First-principles data

formula, symmetry, case, method, result
Sb₂SeBr, "R3̄m, #166", -, G0W0@HSE06 with spin-orbit coupling, inversion energy by G0W0 (negative if inverted) 0.13 eV; margin of the class by G0W0 0.13 eV; lasting inversion energy by G0W0 0.13 eV
ReFe₃O₈ (011̄) surface, "P1, #1", -, r²SCAN, surface energy 0.5 J/m²
V₃Li₂O₅, "P4₂/m, #84", -, HSE, volume 9 Å³ per atom
ScZnIn, F-43m, -, r²SCAN, bulk modulus 74 GPa
Ga₂Mn₂O₅, "P6₃/mmc, #194", -, r²SCAN+U, net moment 0.0 μB per atom
SnBaS₃, "Pnma, #62", -, r²SCAN+rVV10, energy of formation -1.4 eV per atom
TiGeRuO₆, "Pc, #7", -, r²SCAN, volume 10 Å³ per atom
PtGa2SiS6, P21/c, -, HSE06+D3, energy of formation -0.7 eV per atom
GaGeBi₂, "R3m, #160", -, r²SCAN+rVV10, density 7.61 g/cm³; cohesive energy 2.95 eV/atom; states at Fermi level 0.27 per eV per atom
Ta₃O (202̄5) surface, "R3̄c, #167", -, r²SCAN, work function 3.9 eV
Ga₃Sc₂N₅, "P6₃/mmc, #194", -, r²SCAN, energy of formation -1.0 eV per atom
Ni₃BaSe₄, "I4̄2m, #121", -, r²SCAN, energy of formation -0.7 eV per atom
MnLi₄Te₃, "P3̄m1, #164", -, r²SCAN+rVV10, net moment 0.0 μB per atom
Ag4NiTe4, P21/m, -, r²SCAN+rVV10, energy of formation -0.1 eV per atom
Ca₃C₃Se, "P6̄m2, #187", -, r²SCAN, bulk modulus 63 GPa
CdRaO₂, "I4/mcm, #140", -, r²SCAN, shear modulus 33 GPa; Young's modulus 86 GPa
Rh₃La₂C₂, "P1, #1", -, r²SCAN, energy of formation -0.5 eV per atom
CrPtYO₅, "Pbam, #55", -, r²SCAN+U, volume 11 Å³ per atom
N₂H₈Rb₃Al₄TaF₂₂, "P1, #1", -, DD-r²SCANH with spin-orbit coupling, calculated band gap 10.5 eV
VSCl, "C2/m, #12", -, r²SCAN+rVV10 fit to orders, magnon bandwidth by the fit to orders 543 meV; Curie-Weiss temperature by the fit to orders 1019 K; mean-field ordering temperature by the fit to orders 1019 K
WIn₂N₄, "Fd3̄m, #227", non-spin-polarized, r²SCAN, calculated band gap 2.0 eV
Sc₂CuTe₂F₄, "I4₁/amd, #141", -, r²SCAN+rVV10, net moment 0.0 μB per atom
Fe₃(PO₄)(OH)₆·3H₂O, "R3m, #160", -, r²SCAN+U+rVV10, "gain of the lowest order found, collinear or not, over the try's own 12.7 meV per magnetic atom; gain of a non-collinear order with the crystal held 12.8 meV per magnetic atom; angle between the nearest spins that lie on no one line 120 °; gain of a non-collinear order over the lowest collinear one 11.9 meV per magnetic atom; gain of a non-coplanar order over the lowest flat or collinear one 0.0 meV per magnetic atom; lead of the lowest order, collinear or not, over parallel spins 101 meV per magnetic atom"
Ca3Lu2CrFe4C10, Amm2, -, r²SCAN, bulk modulus 123 GPa